Crystal, Functional, Remark, "Δ‡H (one step, 298 K, from separated reactants) [kJ/mol]"
gas-phase reaction Ti(OEt)4 + HF → TiF(OEt)3 + EtOH, ωB97M(2)//PBE0-D3(BJ), not checked against measurements; the reactants first form a complex; the barrier from the reactants' complex may be much higher, -30.2